Calculated properties

bare (100)-oriented silicon surface with asymmetric dimers in a primitive (2×2) pattern, surface Si atom (bonded to 3 Si, and to Cl of the adsorbate; 0.3 Å below the adsorbate-free surface's top heavy atom) beside reacted SiMe2Cl2 (split into C2H6ClSi (on Si) and Cl (on Si)), areal coverage of 0.85 per square nanometer by r2SCAN on r2SCAN+rVV10 geometries (remark: other products may be lower) → Bader charge of Si (ground state) 0.51 e, Bader charge of Si (with the core hole, counting its charge) -0.53 e
amorphous SiO2 after drying, with 1.4 free OH/nm² and exposed, strained Si centers, surface Si atom (bonded to 3 O, and to F of the adsorbate; 0.9 Å below the adsorbate-free surface's top heavy atom) beside reacted NF3 (split into FNO (with O from the slab, with no bond to the surface) and 2 × F (on Si)), areal coverage of 0.69 per square nanometer by r2SCAN on r2SCAN+rVV10 geometries (remark: one small patch, and a learned potential made the glass; the surface is metastable, as it has a lower form; other products may be lower) → Bader charge of Si (ground state) 3.23 e, Bader charge of Si (with the core hole, counting its charge) 3.49 e